First-principles data

According to LDA, monoclinic MnFeCo2Ni6 (Pm) (remark: doubtful: it includes the strain energy of another functional's geometry) has a formation energy referenced to the R3m phases of FeCoNi3 and MnCoNi3 of -4.867 meV atom⁻¹.